DFT results

| Formula | Symmetry | experiment | Method | Remark | E_f [eV/atom] |
|---|---|---|---|---|---|
| TiHfSi2C4 | P3m1 | - | vdW-DF-cx | - | -0.08 |
| AuBiOSe | Cmme | - | DFT-HSE06 | - | -0.56 |
| SnCu5 | R32 | - | DFT-PBEsol | - | 0.01 |
| TaKO2 | P63/mmc | - | DFT (LDA) | - | -2.61 |
| ZnPdRhIn | F-43m | - | DFT-r2SCAN | - | -0.52 |
| Zn2Cu2MgSr | P-3m1 | - | DFT (LDA) | - | -0.16 |
| Sc4C2SbP | P-6m2 | - | r2SCAN-L | - | -0.94 |
| AsSeBr | P21/m | - | DFT (LDA) | - | -0.43 |
| Y2O3 | R-3c | Y2O3 (Ia-3): formation enthalpy = -1900 kJ/mol (298 K) | DFT-PBEsol | - | -3.61 |
| Nb3Ru | Immm | - | r2SCAN+SOC | - | -0.23 |
| Ga2InAgLa | Imm2 | - | r2SCAN+SOC | - | -0.52 |
| y-yttrium pyrosilicate | - | - | SOGGA11 | doubtful: it includes the strain energy of another functional's geometry | -2.92 |
| AgSn4 | Ccce | - | DFT-HSE06 | - | 0.12 |
| CsAgS | P-6m2 | - | MACE-MPA-0 (machine-learned potential) | - | -0.63 |
| Hf3STe2Se3 | P1 | - | r2SCAN+D3(BJ) | - | -1.41 |
| Ga4BP5 | I-4m2 | - | r2SCAN+rVV10 | doubtful: it includes the strain energy of another functional's geometry | -0.37 |
| AlIn4N5 | I-4m2 | - | DFT-r2SCAN | - | -0.35 |
| InIr4Y | F-43m | - | DFT-HSE06 | - | -0.44 |
| Li4IClBr2 | I-4 | - | r2SCAN+D3(BJ)-ATM | - | -1.85 |
| AlTiIn2Sb2P2 | P1 | - | DFT-r2SCAN | - | -0.31 |
| Si2Se3S | Fmm2 | - | DFT-HSE06 | - | 0.27 |
| BaTiS3 | Cmmm | - | DFT-r2SCAN | - | -1.90 |
| InAuRhY | Pmmm | - | optB88-vdW | - | -0.61 |
| ScZrAl | P4/nmm | - | DFT-r2SCAN | - | -0.33 |